DFT results

the gas-phase dissociative electron attachment e⁻ + Pt(OH)(Me-amd) → Pt(Me-amd) + OH⁻, Me-amd: N,N'-dimethylacetamidinato; r2SCAN-D4//ωB97X-D3(BJ) (remark: not checked against measurements); thermodynamic threshold (T = 0 K): 2.74 eV